diamond cubic Si (Fd-3m), point defect Cr_Si, charge -1, spin 3/2, about C3v symmetry, nucleus: Si with 4 Si at 2.36 Å, 5.95 Å from the atom with the most spin, mean of 6 alike | DD-PBE0 on HSE06 geometries (remark: the isotropic part lacks core polarization) | isotropic HFCC of ²⁹Si: 2.53 MHz | anisotropic ²⁹Si hyperfine constant b (A∥ = a + 2b): 0.43 MHz
4H-SiC (P63mc), point defect Fe_i, 4H polytype, charge 0, spin 1, about C3v symmetry, nucleus: Si with 4 C at 1.81 to 1.89 Å, 3.86 Å from the atom with the most spin, mean of 3 alike | PBEsol on HSE06 geometries (remark: the isotropic part lacks core polarization) | isotropic HFCC of ²⁹Si: -10.9 MHz | anisotropic ²⁹Si hyperfine constant b (A∥ = a + 2b): -1.33 MHz